## Cs3Ag2Cl2Br3 (I4/mmm), +2% uniaxial strain along [110], other dimensions held
r²SCAN results
theoretical smallest direct gap: 3.022 eV

## ordered GeS0.2Se0.4Te0.4 (Cm)
HSE results
theoretical smallest direct gap: 0.819 eV

## CdZnSnSe4 (I-4), +2% biaxial strain in the (001) plane
PBEsol+D3(BJ) results
theoretical band gap: 0.77 eV

## YScCu4 (C2/m)
GGA-PBEsol results
elastic Debye temperature: 287.3 K

## W2Al2S3O5 (P1)
GGA-PBEsol results
energy of formation: -1.59 eV/atom

## Y3ScS4 (Pm-3m)
r²SCAN results
volume: 20.4 Å³/atom

## zircon-type LuVO4 (I41/amd)
GGA-PBEsol results
lowest optical phonon at the zone centre (negative if imaginary): 93.13 cm⁻¹
mean electronic relative permittivity: 4.494
long-wavelength refractive index (mean over directions): 2.120
birefringence (extraordinary less ordinary index): 0.195

## ordered K0.5Rb0.5AgO2 (Amm2), at 2.5 GPa
GGA-PBEsol results
lowest optical phonon at the zone centre (negative if imaginary): 52.86 cm⁻¹
mean electronic relative permittivity: 4.316
long-wavelength refractive index (mean over directions): 2.078

## Y3NiAg2 (C2/m)
GGA-PBEsol results
density of states within about 0.4 eV of the Fermi level: 0.728 states/eV per atom
highest zone-centre vibration of the computed cell: 176.0 cm⁻¹

## CaAg5In (I-4m2)
r²SCAN results
lattice constant a: 7.172 Å
lattice constant c: 5.494 Å
density: 8.159 g/cm³
mean distance to the nearest neighbour: 2.818 Å

## LaScZn4 (P6/mmm)
SevenNet-0 (machine-learned potential) results
elastic constant C44: 11.72 GPa
Poisson's ratio (Hill average): 0.382
longitudinal speed of sound in a polycrystal: 3.655 km/s
transverse speed of sound in a polycrystal: 1.600 km/s
elastic Debye temperature: 197.6 K

## CsScS2 (P6_3/mmc), -1.5% uniaxial strain along [1-100]
MACE-MPA-0+D3(BJ) (machine-learned potential) results
energy relative to the unstrained cell: 1.306 meV/atom
uniaxial stress, positive in tension: -1.103 GPa

## ordered Mg0.5Cd0.5S0.5Te0.5 (P3m1), +1% uniaxial strain along [0001], other dimensions held
HSEsol results
lowest optical phonon at the zone centre (negative if imaginary): 41.34 cm⁻¹

## La2TiInO6 (R-3)
GGA-PBEsol results
bulk modulus: 159 GPa

## CrFeIr2 (I-4m2)
PBEsol+DMFT results
largest lasting moment of a d shell in the paramagnet: 1.179 μB
largest instantaneous moment of a d shell: 2.366 μB
mass enhancement of the quasiparticles: 2.117

## LaScSe3 (Pnma)
mBEEF results
energy of formation: -2.06 eV/atom